According to HSE, Sn5Pb3S2Se2Te4 [I4mm] (remark: doubtful: it includes the strain energy of another functional's geometry) has a ΔE_mix vs. P4mm Pb4SSeTe2 and P4mm Sn4SSeTe2 of -2.582 meV per atom.
According to DFT-LDA, Sn3PbSSeTe2 [I4mm] (remark: doubtful: it includes the strain energy of another functional's geometry) has a ΔE_mix vs. P4mm Pb4SSeTe2 and P4mm Sn4SSeTe2 of 2.636 meV per atom.
At the r²SCAN level, SnPb7S2Se2Te4 [I4mm] (remark: doubtful: it includes the strain energy of another functional's geometry) shows a ΔE_mix vs. P4mm Pb4SSeTe2 and P4mm Sn4SSeTe2 of -2.897 meV per atom.